DFT results

Formula & Symmetry & System & Method & Remark & Result \\
\hline
diamond cubic elemental silicon & - & H interstitial defect (H$_\text{i}$), charge 0, spin 1/2, about D3d symmetry, nucleus: Si with 4 Si at 2.35 to 2.36 Å, 5.69 Å from the atom with the most spin, mean of 6 alike & HSE & this charge is never the stable one; probably depends on the cell's size & ∫(ρ↑ − ρ↓) dV over the atom's Voronoi cell 0.012 electrons; s contribution to the site's PAW-sphere spin magnetisation 0.003 electrons; p contribution to the site's PAW-sphere spin magnetisation 0.003 electrons \\
4H-SiC & P63mc & O on C's site next to O on C's site, 4H polytype, charge +1, spin 1/2, on the hexagonal site of C and the hexagonal site of C, about C1 symmetry, nucleus: Si with 3 C at 1.86 to 1.93 Å and 1 Si at 2.36 Å, 3.25 Å from the atom with the most spin & DD-PBE0 on HSE06 geometries & this charge is never the stable one & ∫(ρ↑ − ρ↓) dV over the atom's Voronoi cell 0.041 electrons \\
baddeleyite-type hafnium(IV) oxide & - & B at the Hf position (B$_\text{Hf}$), charge +1, spin 1, about C1 symmetry, nucleus: Hf with 7 O at 2.03 to 2.25 Å, 6.3 Å from the atom with the most spin & HSE & a lower, rearranged state exists & ∫(ρ↑ − ρ↓) dV over the atom's Voronoi cell 0.009 electrons; s contribution to the site's PAW-sphere spin magnetisation 0.001 electrons; p contribution to the site's PAW-sphere spin magnetisation 0.003 electrons; d-projected spin magnetization within the atom's PAW sphere 0.005 electrons \\